DFT results

| Formula | System | Method | Remark | Result |
|---|---|---|---|---|
| B1 magnesium oxide | F_O–H_i complex, charge +1, spin 1/2, about C3v symmetry, nucleus: Mg with 1 H at 1.90 Å and 5 O at 1.99 to 2.16 Å, 1.9 Å from the atom with the most spin, mean of 3 alike | HSE06 | this charge is never the stable one; the isotropic part lacks core polarization | A_iso(²⁵Mg) 0.03 MHz; ²⁵Mg axial hyperfine parameter b (A∥ = a + 2b) -0.91 MHz |
| gas-phase ion-pair formation e⁻ + Y(NH2)(OEt)2 → Y(OEt)2⁺ + NH2⁻ + e⁻ | - | r²SCAN-D4//ωB97X-D3(BJ) | not checked against measurements | thermochemical onset at 0 K 8.63 eV |